Hf2Au3Li (space group P4mm) by PBEsol → ρλ figure of merit for basal-plane transport 21.02 10⁻¹⁶ Ω m², ρλ figure of merit for c-axis transport 43.83 10⁻¹⁶ Ω m², Voigt-Reuss-Hill Poisson ratio ν_VRH 0.387